{"formula": "Zr2TaGe2(101)", "sg": "P4/mbm", "case": "9.9 Å thick film", "xc": "r²SCAN+SOC", "remark": "doubtful: it includes the strain energy of another functional's geometry", "surface energy [J/m²]": 2.3}
{"formula": "Zn5Se3Te2(11-20)", "sg": "R3m", "case": "6.2 Å thick film", "xc": "HSE06", "surface energy [J/m²]": 0.3}